Formula & Space group & System & Theory & Burgers vector magnitude of the slip [angstrom] \\
\hline
ZnTe & F-43m & slip by 1/2[1-10] on (111), in the shuffle set, with 10×10²⁰ free electrons per cm³ & DFT-r2SCAN & 4.324 \\
Ti2AlC & P63/mmc & slip by 1/3[2-1-10] on (01-10), between atomic planes 0.88 Å apart & DFT-r2SCAN & 3.055 \\
cubic NiSi2 & Fm-3m, #225 & γ-line for a rigid shift of 1/2[1-10] on the (111) plane, between atomic planes 1.56 Å apart, under 3% tensile strain along the plane's normal, counting the work against that constant stress & DFT-r2SCAN & 3.809 \\
cubic AlSb & F-43m, #216 & γ-line for a rigid shift of 1/2[1-10] on the (111) plane, in the shuffle set, under 3% compressive strain along the plane's normal, counting the work against that constant stress & DFT-r2SCAN & 4.368 \\
hexagonal Ru & P63/mmc, #194 & γ-line for a rigid shift of 1/3[-12-10] on the (10-10) plane, under 2% tensile biaxial strain in the plane & DFT-r2SCAN & 2.758 \\
GaSb & F-43m & slip by 1/6[11-2] on (111), in the glide set, with 2×10²⁰ free electrons per cm³ & DFT-r2SCAN & 2.504 \\
cubic ZnS & F-43m, #216 & γ-line for a rigid shift of 1/6[11-2] on the (111) plane, in the glide set & DFT-r2SCAN & 2.201 \\
hexagonal CdS & P63mc, #186 & γ-line for a rigid shift of 1/3[-12-10] on the (10-10) plane, between atomic planes 2.35 Å apart, under 2% tensile biaxial strain in the plane & DFT-r2SCAN & 4.247 \\
hexagonal AlN & P63mc, #186 & γ-line for a rigid shift of 1/3[-12-10] on the (10-10) plane, between atomic planes 1.75 Å apart, under 3% compressive strain along the plane's normal, counting the work against that constant stress & DFT-r2SCAN & 3.107 \\
Au & Fm-3m & slip by 1/6[11-2] on (111) & DFT-r2SCAN & 1.684 \\
cubic C & Fd-3m, #227 & γ-line for a rigid shift of 1/6[11-2] on the (111) plane, in the glide set, beside an intrinsic fault, as in twinning & DFT-r2SCAN & 1.453 \\
cubic InSb & F-43m, #216 & γ-line for a rigid shift of 1/2[110] on the (001) plane, between atomic planes 1.64 Å apart & DFT-r2SCAN & 4.635 \\